Simulation summary

Task: estimate the the Bethe-Salpeter equation for an X-ray absorption spectrum (on r2SCAN's bands) result for Cu2ZnSiSe2S2 [C2].
Answer: X-ray absorption cross section at the first maximum of the sulfur K edge from the Bethe–Salpeter equation 0.21 Mb

Q: What does r²SCAN give for tricalcium tungstate [R-3]?
A: The G is 53 GPa and the Young's modulus is 139 GPa.

Q: What does HSE give for Mg3Al2Se6 [R-3m]?
A: The calculated smallest direct band-gap energy Eg,dir is 2.14 eV, the calculated band gap in the presence of spin-orbit coupling is 2.00 eV, the theoretical density is 3.84 g/cm^3 and the E_hull (compound itself excluded from the hull) is 23 meV atom⁻¹.

Task: estimate the r2SCAN+U result for Mg4VO5 [I4/m] (remark: without scattering by spins).
Answer: lattice thermal conductivity along the a axis at 300 K from the Boltzmann transport equation with r2SCAN+U 33.13 W/(m·K), κ_lat,b (300 K, BTE, r²SCAN+U) 33.13 W/(m·K), κL along c at 300 K (r2SCAN+U, phonon BTE) 34.48 W/(m·K), largest principal value of the r2SCAN+U BTE lattice thermal conductivity tensor at 300 K 34.48 W/(m·K) and directionally averaged isotopically pure lattice thermal conductivity κ_lat at 300 K from the Boltzmann transport equation with r²SCAN+U 35.34 W/(m·K)

Task: estimate the GGA-PBEsol result for ScMg2Zn [I4/mmm].
Answer: line resistivity at 8 nm linewidth and 300 K (square cross-section) 31.3 μΩ cm

Q: What does r²SCAN give for Ni3Se8 [R-3]?
A: The theoretical density is 6.30 g/cm^3, the E_hull (compound itself excluded from the hull) is 31 meV atom⁻¹, the cohesive energy is 3.34 eV/atom and the electronic density of states at the Fermi level N(EF) is 0.38 per eV per atom.

Task: estimate the strained cells' levels (r2SCAN, without spin-orbit coupling) result for Ag2GaAlO4 [P-3m1] (temperature: 300, bands: hse06, carriers: holes, doping: 19).
Answer: DP constant for holes 3.6 eV

Task: estimate the r²SCAN result for PrRe2Si2 [Imma].
Answer: cell volume per atom 18 Å3/atom